First-principles data

| formula | case | functional | remark | result |
|---|---|---|---|---|
| pristine W(110) | reaction Mo(NtBu)2(NMe2)2 → Mo(NtBu)2(NMe2)* + NMe2* (Mo(NtBu)2(NMe2)2 = bis(tert-butylimido)bis(dimethylamido)molybdenum) at a full inhibitor layer of aniline (bound by aniline → C6H6N* + ½ H2; 2.7 per nm²), cell footprint 1.48 nm² | optB88-vdW//r²SCAN+rVV10 | not checked against measurements | transition-state energy relative to the separated reactants 1.33 eV; barrier height measured from the adsorbed state 2.61 eV; ΔETS, inhibited minus uninhibited surface, each at its best site 6.12 eV; reaction energy from the separated reactants to the adsorbed products -0.39 eV |
| amorphous MoO3 with 4.1 OH per nm² (a model of molybdenum's native oxide), carrying the product of O-H* + MoO2Br2 → O-MoO2Br* + HBr | H2 adsorbed, 1.46 nm² cell, gas at 10 Pa | transition-state theory on rev-vdW-DF2//r²SCAN+rVV10 | not checked against measurements; one patch of a glass that a learned potential made; the precursor's own reaction is doubtful | log10 of the equilibrium fractional coverage by the intact molecule at 250 °C, ignoring reactions -7.1 |
| pristine Ru(10-10) | reaction Hf(NMe2)4 → C8H23HfN4* + H* (by C-H scission; Hf(NMe2)4 = tetrakis(dimethylamido)hafnium) at a full inhibitor layer of (dimethylamino)trimethylsilane (bound by SiMe3(NMe2) → SiC5H14N* + ½ H2; 2.2 per nm²), cell footprint 0.92 nm² | optB88-vdW//r²SCAN+rVV10 | not checked against measurements; its electronic state is in doubt; r2SCAN+rVV10's magnetism here may be an artefact | transition-state energy relative to the separated reactants -0.42 eV; ΔETS, inhibited minus uninhibited surface, each at its best site 3.39 eV; reaction energy from the separated reactants to the adsorbed products -0.72 eV |
| pristine Cu(111) | reaction Ru(EtCp)2 → Ru(EtCp)* + EtCp* (Ru(EtCp)2 = bis(ethylcyclopentadienyl)ruthenium) at a full inhibitor layer of butylsilane (bound by SiH3(nBu) → SiC4H11* + ½ H2; 6.1 per nm²), less one molecule per cell,, in-plane cell area 1.48 nm², pressure of the gas 10 Pa | transition-state theory on r²SCAN+rVV10 | not checked against measurements; a surface atom is drawn up, over an unknown barrier; from a constrained structure, not a true saddle; its electronic state is in doubt; the final products' energy is unknown; with estimated vibrations | log10(r_net / s⁻¹) per site at 150 °C, competing reactions neglected -55.4; log10(r_net / s⁻¹) per site at 250 °C, competing reactions neglected -44.9; log10(r_net / s⁻¹) per site at 350 °C, competing reactions neglected -37.7 |
| hydroxylated wurtzite ZnO(0001), with 5.6 bridging OH per nm² | reaction O-H* + HfCl4 → O-HfCl3* + HCl at a full inhibitor layer of (dimethylamino)trimethylsilane (bound by SiMe3(NMe2) + H* → SiC3H9* + C2H7N; 2.8 per nm²), less one molecule per cell,, 1.44 nm² cell | HSE06-D3(BJ)//r²SCAN+rVV10 | not checked against measurements; from a constrained structure, not a true saddle; the polar slab has an unscreened field; the products lie above the transition state | transition-state energy relative to the separated reactants -3.03 eV; ΔETS, inhibited minus uninhibited surface, each at its best site 0.10 eV |
| bare Mo(110) | reaction Si(OH)(OtBu)3 → Si(OH)(OtBu)2* + OtBu* (Si(OH)(OtBu)3 = tris(tert-butoxy)(hydroxy)silane) at a full inhibitor layer of aniline (bound by aniline → C6H6N* + ½ H2; 2.6 per nm²), less one molecule per cell,, 1.54 nm² cell | optB88-vdW//r²SCAN+rVV10 | not checked against measurements | transition-state energy relative to the separated reactants 1.28 eV; barrier height measured from the adsorbed state 2.86 eV; ΔETS, inhibited minus uninhibited surface, each at its best site 2.79 eV; reaction energy from the separated reactants to the adsorbed products 0.10 eV |
| bare β-Mo2N(001) | HfCl4 adsorbed, in-plane cell area 1.44 nm², pressure of the gas 10 Pa | transition-state theory on optB88-vdW//r²SCAN+rVV10 | not checked against measurements; its electronic state is in doubt; r2SCAN+rVV10's magnetism here may be an artefact; the slab has a lower form | log10 of the equilibrium fractional coverage by the intact molecule at 250 °C, ignoring reactions 0.0 |
| bare Si0.5Ge0.5(100), with buckled dimers (p(2×2)) versus amorphous SiO2 with 4.1 OH per nm² | initial uptake of Si3H8 with no inhibitor, P_prec = 10 Pa | transition-state theory on r²SCAN+rVV10 (no better than guessing on published processes) | this method missed its lab check on sticking probabilities; first steps on ideal surfaces, not a film's selectivity; one patch of a glass that a learned potential made; the slab has a lower form; this approach missed its lab check on selectivity | log10 of the uptake rate on bare SiGe over that on SiO2 (400 °C) 10.8; log10 of the uptake rate on bare SiGe over that on SiO2 (500 °C) 8.8 |